Crystal	Symmetry	Case	Method	Remark	Calculated band gap [eV]	observed
FeCo$_3$Si$_2$	Cm	Cm ordering, 38% unlike pairs	DFT-PBEsol	-	0.00	-
Au$_5$Sn	R32	(11-20) in-plane biaxial strain of -1.5%	TPSS	-	0.00	unstrained Au5Sn (R32): band gap = 0 eV (a metal, no gap)
LaPdAuSn$_2$	P4/nmm	-	vdW-DF-C09	-	0.00	-
Zr$_3$W	Immm	-	rev-vdW-DF2	-	0.00	-
BAlPSb	P-4m2	-	DFT (r2SCAN)	-	0.00	-
RbYbSe$_2$	R-3m	using the RbEuSe$_2$ cell parameters	DFT (r2SCAN)	4f levels left out	2.71	-
CaN$_6$	Fddd	(100) in-plane biaxial strain of -3.6%	hybrid DFT (HSE06)	-	4.58	-
PbMoF$_6$	P312	ε_[0001] = -3%, uniaxial	DFT-PBEsol	-	0.00	-